First-principles data

film of Cu(111) on SrO(001) by r²SCAN+rVV10 with HSE06 band edges → electron Schottky barrier 2.35 eV
film of Al(001) on MgO(110) by r²SCAN+rVV10 (remark: this method failed a lab check: a work of adhesion's change between two substrates) → ideal work of separation 1.77 J/m2, interfacial work of adhesion (bounded above by 2γ of the metal) 1.77 J/m2, Young's contact angle 61 °